Task: estimate the HSE06 ΔSCF on r²SCAN geometries result for amorphous 2:1:2 indium-gallium-zinc oxide (pristine, quenched model 7) (remark: such values missed their lab check; a learned potential made the glass).
Answer: change in the average core-level separation E_b(O 1s) − E_b(In 3d) compared with the In2O3 crystal 0.12 eV, change in the mean core-level separation E_b(O 1s) − E_b(Ga 2p) compared with the β-Ga2O3 crystal -0.38 eV and change in the average core-level separation E_b(O 1s) − E_b(Zn 2p) compared with the ZnO crystal -0.34 eV

Task: estimate the HSE06 ΔSCF on r²SCAN geometries result for amorphous In2O3 (defectless) (remark: such values missed their lab check; a learned potential made the glass).
Answer: ΔΔE_B(O 1s − In 3d), atom-averaged, relative to crystalline In2O3, mean over 7 quenched samples -0.13 eV, shift of the mean BE(O 1s) − BE(In 3d) versus crystalline In2O3, minimum over 7 quenched samples -0.18 eV, Δ⟨BE(O 1s) − BE(In 3d)⟩ vs crystalline In2O3, max over 7 quenched samples -0.09 eV and 1-sigma scatter of the change in the average XPS binding energy difference O 1s − In 3d (7 quenched samples) 0.03 eV